First-principles data

[MS-B86bl] NbPt3 (Pmmn), (100) surface, 4.6 Å film: density of states within about 0.2 eV of the Fermi energy = 0.906 states/eV per atom